## CN adsorbed on Mo(110), 1.12 nm² cell
RPBE//rev-vdW-DF2 results
mean formation energy per adsorbate (6.2 per nm², against CH4(g), NH3(g) and H2(g)): 1.45 eV
mean formation energy per adsorbate (7.1 per nm², against CH4(g), NH3(g) and H2(g)): 1.52 eV

## methylated a-SiO2 (SiOCH model) with 2.8 Si-CH3 and 1.4 OH per nm², reaction O-H* + SiH3(NSi2H6) → O-SiH3* + disilazane, 1.45 nm² cell, gas at 10 Pa
transition-state theory on optB88-vdW//r²SCAN+rVV10 results
remark: not checked against measurements; one patch of a glass that a learned potential made; the slab may have a lower form
log10 of the rate constant of desorption of the gaseous product in s⁻¹ (250 °C): 13.0

## Al3V [I4/mmm], 0.2 at.% excess Al, D022 structure
RPBE + dilute-defect thermodynamics results
remark: the same calculation in r2SCAN missed its lab check on diffusion in compounds; uses lower magnetic states in which it wasn't relaxed
effective activation energy at 300 °C of diffusion by the V vacancy, formation plus migration (in the basal plane): 3.46 eV
effective activation energy at 300 °C of diffusion by the Al antisite-vacancy pair, formation plus migration (in the basal plane): 3.70 eV
effective activation energy at 300 °C of diffusion by the V antisite-vacancy pair, formation plus migration (in the basal plane): 5.56 eV

## interstitially incorporated In in amorphous Si3N4, charge +3, Fermi level at mid-gap, mean over cells' lowest sites
HSE06 on r²SCAN geometries results
remark: not checked against measurements; a learned potential made the glass; the guest binds to a flaw of the glass in some cells
solution energy (against a free In atom): 1.30 eV

## gas-phase fragmentation [Pt(C2H4)(CO)3]⁺ → [Pt(C2H4)(CO)2]⁺ + CO
ωB97M-V//ωB97X-D3(BJ) results
remark: not checked against measurements
dissociation energy at 0 K: 0.72 eV

## stack of MoSe2, MoSe2 and WSe2 (bottom to top) in AbA BaB CbC stacking, sites lettered from the bottom, anions in capitals, strained to a common lattice
r²SCAN+rVV10 results
remark: not checked against measurements
electron transfer upward from layer 1 to layer 2: -0.08 ×10¹² cm⁻²
electron transfer upward from layer 2 to layer 3: -2.45 ×10¹² cm⁻²

## GaF(OH)2⁻(g) → GaF(OH)⁻(g) + OH(g)
ωB97M-V//ωB97X-D3(BJ) results
remark: not checked against measurements
dissociation energy at 0 K: 2.65 eV

## gas-phase DEA channel Nb(SH) + e⁻ → Nb⁻ + SH
r²SCAN-D4//ωB97X-D3(BJ) results
remark: not checked against measurements; an atom's spin-orbit lowering may be too small
thermochemical threshold energy at 0 K: 3.08 eV

## clean TiN(100) surface, H2 adsorbed on a full inhibitor layer of 3-hexyne (bound by hexyne → C6H9* + ½ H2; 2.8 per nm²), 1.78 nm² cell
RPBE//r²SCAN+rVV10 results
remark: r2SCAN+rVV10 missed its lab check on layers' densities and losses
molecular adsorption energy (negative if bound): 0.05 eV

## InGaZnO4 (amorphous, low density, 5.24 g/cm³), O atom (bonded to 2 In and 2 Zn; 2.87 Å from the defect) at an O vacancy holding one H (charge +1; as H on metal; the missing O was bonded to 2 In and 1 Zn; nearest metals In at 2.0 Å, In at 2.1 Å, Zn at 2.2 Å, Zn at 3.1 Å and Ga at 3.2 Å)
r²SCAN results
remark: such values missed their lab check; a learned potential made the glass
quadrupole coupling C_Q of ¹⁷O: -1.81 MHz
field-gradient asymmetry η: 0.44

## the reaction IrCl(CO)3* → IrCl(CO)2* + CO* on Ir(111)
rev-vdW-DF2 results
remark: it probably has a faster way to split
Ir-C distance in the transition state (breaking bond): 2.74 Å
magnitude of the transition state's imaginary frequency (rigid slab): 96 cm-1
net Bader charge on the adsorbate in the transition state: -0.41 e
zero-point correction to the forward barrier: -0.01 eV

## ionizing collision of an electron with a free SnBrI2 molecule producing SnI2 + Br⁺ + 2e
PBE0-D3(BJ)//ωB97X-D3(BJ) results
remark: not checked against measurements
thermochemical threshold energy at 0 K: 13.45 eV

## isolated Xe⁰–La⁰ atom pair, lowest electronic state found
scalar-relativistic r²SCAN results
highest occupied orbital energy (1.4 Å apart): -3.07 eV
highest occupied orbital energy (1.5 Å apart): -2.91 eV
highest occupied orbital energy (1.6 Å apart): -3.10 eV
highest occupied orbital energy (1.8 Å apart): -3.01 eV
highest occupied orbital energy (2 Å apart): -2.70 eV
highest occupied orbital energy (2.2 Å apart): -2.67 eV

## surface reaction SiH2N(CH3)2* → SiHN(CH3)2* + H* on the Ni-terminated δ-Ni2Si(100) surface (axes b < a < c)
RPBE//rev-vdW-DF2 results
activation barrier from the adsorbed reactant: 0.21 eV

## AlH(CH3)2 on Al-terminated RuAl(100)
rev-vdW-DF2 results
remark: this method missed its lab check on binding energies
harmonic free energy of adsorption at 10 Pa (200 °C): -0.55 eV
harmonic free energy of adsorption at 10 Pa (300 °C): -0.26 eV
harmonic free energy of adsorption at 10 Pa (400 °C): 0.03 eV

## monoclinic HfO2, ruthenium interstitial defect (Ru_i), charge +1, spin 1/2, about Ci symmetry, nucleus: Hf with 7 O at 2.03 to 2.28 Å, 4.72 Å from the atom with the most spin, mean of 2 alike
HSE results
remark: hardly checked against measurements for such a metal; the isotropic part lacks core polarization
isotropic ¹⁷⁷Hf hyperfine coupling a: 9.73 MHz
axial ¹⁷⁷Hf hyperfine coupling b (A∥ = a + 2b): 0.86 MHz

## isolated He⁰–Cr⁰ atom pair, lowest electronic state found, spin-unrestricted
scalar-relativistic r²SCAN results
remark: spin-contaminated, so the true ground state's may differ
net number of unpaired spins (1.2 Å apart): 4

## reaction Ru(tmm)(CO)3* → Ru(tmm)(CO)2* + CO* on Ru(10-11), tmm: trimethylenemethane
r²SCAN+rVV10//rev-vdW-DF2 results
remark: this method puts whole depositions too far uphill
reaction energy (each species adsorbed separately): -0.85 eV

## 4H-SiC [P63mc], interstitial Ti, net spin 1 μB at charge +3 and 2 μB at charge +2
HISS results
remark: the carrier changes its orbital on the way; from an extrapolated curve; such barriers missed their lab check, and real ones can be far lower
classical capture barrier from the configuration-coordinate curves (hole capture at charge +2): 0.15 eV

## an isolated pair of neutral Mg and Sr atoms, lowest electronic state found, spin-unrestricted
scalar-relativistic LDA results
remark: unlike r2SCAN's
net number of unpaired spins (0.7 Å apart): 2
net number of unpaired spins (0.8 Å apart): 2
net number of unpaired spins (0.9 Å apart): 2
net number of unpaired spins (1 Å apart): 2
net number of unpaired spins (2.6 Å apart): 0.00
net number of unpaired spins (2.8 Å apart): 0.00

## adsorbed CH3O on the Mo–Si-terminated t-MoSi2(110) surface (t = tetragonal)
r²SCAN+rVV10//rev-vdW-DF2 results
remark: the same calculation in rev-vdW-DF2 missed its lab check
formation energy (against CH4(g), H2O(g) and H2(g)): 0.30 eV

## non-crystalline In–Ga–Zn oxide with [In]:[Ga]:[Zn] = 3:1:2, O atom (bonded to 2 In and 2 Ga at 1.86 to 2.52 Å), defect-free, quenched sample 3
LAK on r²SCAN geometries results
remark: such values missed their lab check; a learned potential made the glass
quadrupole coupling C_Q of ¹⁷O: 3.50 MHz

## first intermediate in the aqueous cleavage of the V-O bond of VO(OH)2-OVO(OH)2 (a cluster model of V2O5) by HF with H3O⁺, 3 further explicit waters, etchant at 1 mol/L, its parts already together, a path on which the metal first binds the new group; at this point: with the bond whole and a new group other than water on the metal
B3LYP-D4/C-PCM results
V-O distance (bond to the leaving group): 1.803 Å
V-F distance (new bond): 1.781 Å
angle between the new bond and the bond to the leaving group: 110 degrees

## neutral In–P bond hydrolysis in In(OH)2(H2O)–PH2 (InP cluster model) in water, 1 further explicit water, in pure water, hydrolysis
r²SCAN-D4/SMD//B3LYP-D4 results
remark: this method missed its lab check; in ωB97M-V/SMD it lies below a neighboring minimum, so is no barrier from that side; includes the metal's uptake of water; the metal may hold too few waters
Gibbs energy of the second transition state relative to the separated reactants (In-P breaks, 25 °C): 45.0 kJ/mol